{"compound": "AuZn2", "space_group": "Immm", "system": "on the lattice of AuAg2", "method": "LDA (VWN)", "remark": "doubtful", "Fermi-surface average of vF [10⁵ m/s]": 11.83}
{"compound": "CoTa", "space_group": "Pm-3m, no. 221", "system": "(001) biaxial strain, ε = -3%", "method": "DFT-PBEsol", "remark": "not the ground state", "Fermi-surface average of vF [10⁵ m/s]": 3.473, "spin polarization near the Fermi level [%]": -10.79, "maximum spin magnetic moment on a single atom [μB]": 0.797, "element-resolved orbital moment for the most magnetic element [μB]": 0.068, "half-trace of the in-plane stress tensor (compression negative) [GPa]": 3.359}
{"compound": "AgAu2Sb", "space_group": "P4/mmm, no. 123", "method": "PBEsol+D3(BJ)", "Fermi-surface average of vF [10⁵ m/s]": 9.424}
{"compound": "InNb3", "space_group": "P4/mmm, no. 123", "method": "vdW-DF2", "remark": "doubtful", "Fermi-surface average of vF [10⁵ m/s]": 2.885}